* amorphous Ga-Zn-O with Ga:Zn = 1:1, Ga atom (neighbours O at 1.80, 1.82, 1.83 and 1.88 Å; nearest metal Ga at 2.90 Å; 2.25 Å from the defect) at interstitial H (charge +1; as a hydroxyl; nearest metals Ga at 2.2 Å, Zn at 2.4 Å, Zn at 2.5 Å, Zn at 2.6 Å and Ga at 2.7 Å): HSE06 ΔSCF on r2SCAN geometries (remark: not checked against measurements; a learned potential made the glass; without the cell's charged background, about 0.2 eV higher per unit of positive charge) Ga 2p chemical shift in binding energy, referenced to the average of all Ga sites in the defect-free film 0.77 eV
* bare Ru(0001), full inhibitor layer of CF3C2H4SH (bound by CF3C2H4SH → C3H4SF3* + ½ H2), 1.57 nm² cell, 5.7 molecules per nm²: r2SCAN+rVV10 widest opening diameter with the most weakly bound molecule removed 2.9 Å, θ_vdW 1, widest opening diameter 0.1 Å, mean molecular height above the surface, measured to the topmost atom 6.9 Å
* charge-compensated La/Ce co-doped polar orthorhombic Hf0.5Zr0.5O2 (Pca2_1) with La on 6.25% and Ce on 3.12% of cation sites and vacancies on 1.56% of O sites, zero external stress, random alloy modelled by one Zr15Hf14La2CeO63 SQS: DFT-PBEsol (remark: not checked against measurements) tr(ε_∞)/3 5.38
* Ga-doped polar orthorhombic Hf0.5Zr0.5O2 (Pca2₁) with Ga on 6.25% of cation sites and charge-compensating vacancies on 1.56% of O sites, stress-free, one SQS (Hf15Zr15Ga2O63), homogeneous switching, polar layers become spacers and spacers become polar: HSE06 on r2SCAN+rVV10 geometries (remark: not checked against measurements) energy barrier to polarisation reversal, ΔE_b 40.4 meV per formula unit
* single Sb atom on freestanding 1H-phase WS2 monolayer with two S vacancies on opposite faces at nearest sites: RPBE on r2SCAN+rVV10 geometries (remark: the same calculation in r2SCAN+rVV10 missed its lab check; a lower state that displaces an atom of the sheet isn't counted) maximum binding energy over all sites, relative to the free atom (positive = bound) 1.80 eV, energy at the most stable site relative to an adatom on the pristine sheet -1.89 eV
* clean NiAl(110) surface after uptake of 1.1 I atoms/nm², cell area 0.92 nm²: rev-vdW-DF2//r2SCAN+rVV10 (remark: r2SCAN+rVV10 missed its lab check on level shifts) work function Φ 4.65 eV, Δφ vs. the unmodified surface -0.23 eV
* Si2N2O (space group Cmc21, #36), fluorine atom occupying an oxygen lattice site paired with hydrogen in an interstitial position, lowest-energy configuration for each charge state: DD-r2SCAN (remark: not checked against measurements) minimum principal component of the elastic dipole tensor, charge state -2, Fermi level at the valence band maximum (positive for expansion) -7.1 eV, elastic dipole tensor, middle principal component, q = -2, E_F at VBM, positive if the defect expands the lattice 5.6 eV, elastic dipole tensor, max. principal value (q = -2, E_F at VBM, > 0 for expansion) 10.5 eV
* gaseous SiCl2(OH)2⁺, doublet, cation of: dichlorodihydroxysilane: ωB97X-D3(BJ) Hirshfeld atomic charge of Si 0.60 e, Hirshfeld charge on each Cl atom 0.21 e, Hirshfeld charge on each OH ligand -0.02 e, Hirshfeld atomic spin population of silicon 0.01, Hirshfeld N_α − N_β for each Cl atom 0.50, integrated spin density per hydroxyl ligand (Hirshfeld partitioning) 0.00
* gaseous CCl2Br2, name: dibromodichloromethane: binary-encounter-Bethe (BEB) theory on Hartree-Fock orbitals with an ωB97M-V threshold (remark: not checked against measurements) total electron-impact ionization cross section Q_ion(12 eV) 0.287 Å², total electron-impact ionization cross section Q_ion(15 eV) 2.20 Å², total electron-impact ionization cross section Q_ion(20 eV) 5.83 Å², total electron-impact ionization cross section Q_ion(30 eV) 10.7 Å², total electron-impact ionization cross section Q_ion(50 eV) 14.5 Å², total electron-impact ionization cross section Q_ion(70 eV) 15.1 Å²
* baddeleyite-type HfO2, magnesium atom occupying a hafnium lattice site paired with a missing oxygen atom, charge +1, spin 1/2, on the O site with 3 Hf at a mean 2.08 Å, about C1 symmetry, nucleus: Hf with 7 O at 2.04 to 2.28 Å, 2.28 Å from the atom with the most spin: r2SCAN on HSE06 geometries (remark: this charge is never the stable one; the isotropic part lacks core polarization) isotropic hyperfine coupling constant of ¹⁷⁷Hf -15.8 MHz, ¹⁷⁷Hf anisotropic hyperfine parameter b (A∥ = a + 2b) -0.29 MHz
* Si(CH3)3(N(C(CH3)(NCH(CH3)2))(CH(CH3)2)) adsorbed on Co(0001): r2SCAN+rVV10//rev-vdW-DF2 (remark: the same calculation in rev-vdW-DF2 missed its lab check) adsorption energy (negative values indicate binding) -1.17 eV, reaction energy of formation from gaseous CH4, NH3, SiH4 and H2 7.06 eV
* SiOCH modeled as methylated amorphous SiO2 with 2.8 Si-CH3 and 1.4 OH groups per nm², following O-H* + MoOF4 → O-MoOF3* + HF, reaction MoOF3* + H2 → MoHOF2* + HF, supercell area of 1.45 nm²: optB88-vdW//r2SCAN+rVV10 (remark: not checked against measurements; one patch of a glass that a learned potential made; the reference surface relaxed to a lower form; the slab may have a lower form) activation energy E_a referenced to the adsorbed state 1.57 eV, saddle-point energy relative to the isolated reactants 1.46 eV, E(adsorbed products) − E(separated reactants) 0.69 eV, reaction energy including product desorption, relative to the separated reactants 1.30 eV, by-product desorption energy 0.61 eV
* aqueous Ge–Ge hydrolysis of the germanium model cluster GeH2(GeH3)–GeH3, direct mechanism in pure water, no adduct, 3 extra explicit H2O, alternative to the lowest-energy path found: PBE0-D3(BJ)/SMD//B3LYP-D4 (remark: this method missed its lab check; the vibrations don't confirm a saddle; ωB97M-V's barriers for Ge and SiGe are far above those from measured etch rates) ΔG‡ at 25 °C (maximum rise in G from the reactants or any prior minimum) 170.5 kJ mol⁻¹
* 3C-SiC, boron atom occupying a carbon lattice site, lowest-energy configuration for each charge state: DD-r2SCAN (remark: not checked against measurements) minimum principal component of the elastic dipole tensor for q = 0 (positive = expansive) 2.0 eV, median of the three elastic dipole tensor eigenvalues for the defect with charge 0 (positive when the crystal tends to expand) 9.8 eV, maximum eigenvalue of the elastic dipole tensor P_ij for q = 0 (positive = expansive) 9.8 eV
* molybdenum interstitial in amorphous Nb2O5, charge state +5, averaged over the lowest-energy site in each cell: DFT (r2SCAN) (remark: this method missed its lab check; a learned potential made the glass) shortest interatomic distance from Mo 1.69 Å
* InGaZnO4 quenched into the amorphous state at 270 K ps⁻¹, Zn atom (bonded to 4 O; 3.93 Å from the defect) (the lower in shift of 2 such) at an O vacancy holding one H (charge +1; as H on metal; the missing O was bonded to 1 In, 1 Ga and 2 Zn; nearest metals Zn at 1.6 Å, In at 2.2 Å, Zn at 2.6 Å, Ga at 3.1 Å and In at 3.4 Å): DFT (r2SCAN) (remark: not checked against measurements; a learned potential made the glass; includes a lasting rearrangement of the glass; without the cell's charged background, about 0.2 eV higher per unit of positive charge; with the core hole its sign may differ) initial-state Zn 1s core-level shift (CLS) from the mean Zn binding energy in the defect-free film -0.21 eV, initial-state Zn 1s core-level binding energy shift relative to the same atom in the defect-free structure -0.23 eV
* gaseous V(SH), name: (sulfanyl)vanadium: ωB97M-V//ωB97X-D3(BJ) (remark: not checked against measurements; not a one-electron transition, so may not be a spectrum's first strong band) vertical electron affinity 0.96 eV, vertical photodetachment energy of the anion 1.08 eV
* CF2O/Rh(211) adsorption system: optB88-vdW//rev-vdW-DF2 (remark: the same calculation in rev-vdW-DF2 missed its lab check on binding energies; some starts fell apart, so it may be short-lived) harmonic ΔG_ads at 200 °C, 10 Pa 0.37 eV, harmonic ΔG_ads at 300 °C, 10 Pa 0.63 eV, harmonic ΔG_ads at 400 °C, 10 Pa 0.89 eV
* 2-atom Re cluster on H-passivated Si(111) with one H per surface Si atom, lowest-energy configuration found, surface reaction allowed: r2SCAN+rVV10 (remark: this method missed its lab check; it reacts with the surface, and a lower structure may well be missing) average adatom–adatom binding energy per atom of the cluster, isolated-adatom reference (positive = attractive) 0.24 eV, formation energy per atom relative to the bulk metal 3.29 eV, binding energy per atom relative to free atoms (positive = bound) 4.67 eV
* gas-phase reaction Cu3Cl3 → 3 CuCl: ωB97M(2)//PBE0-D3(BJ) (remark: not checked against measurements) 298 K dissociation enthalpy 585.4 kJ mol⁻¹
* the reaction Ru(CH3C(O)CC(CH3)O)* → Ru* + CH3C(O)CC(CH3)O* on Al-terminated RuAl(100): rev-vdW-DF2 transition-state Ru–C bond length for the bond being broken 2.78 Å, magnitude of the TS imaginary frequency with the slab atoms held fixed 86 cm-1, q_ads(TS), net Bader charge -3.67 e, zero-point energy correction to the forward activation energy -0.02 eV
* regular In–O bond near the interface between amorphous InGaZn4O7 and amorphous HfO2 on top of it, 0.7 Å into the amorphous InGaZn4O7 from interface 2, total charge 0, reaction: among the atoms of In-O + HF, a step that breaks Ga-F, Zn-O, Zn-O, Zn-O, O-Hf, Hf-O, Hf-O and O-H and forms Zn-F, Zn-O, Zn-O, O-Hf, O-Hf, Hf-O, Hf-O and O-H: HISS (remark: one path at one site in one model; a more direct path may be much lower; an end point may not be fully relaxed; may include a change elsewhere in the stack; more than one step, with one saddle converged; not checked against measurements) E_TS relative to neutral site + HF(g) 0.21 eV
* LuSi (space group Cmcm, #63), exchange of a host Lu atom with a neighboring Lu vacancy, 3.58 Å hop along (-0.5, 0.22, -0.5) in fractional coordinates: RPBE + a wind-force scattering model (remark: the same calculation in r2SCAN missed its lab check; its sign is often wrong in transition metals) electron-wind coefficient K = Z*_wind ρ for current along the jump (negative for a push along the electron flow) -172 μΩ cm
* corundum (Al2O3), ruthenium in an interstitial position, N↑ − N↓ equivalent to 2 μB at q = +4 and 1 μB at q = +3: DFT (r2SCAN) (remark: the same atoms are lower as another defect; it has rearranged away from the named sites; an unsure charge correction; such values missed their lab check) emission FWHM at 0 K for electron capture in charge state +4 0.69 eV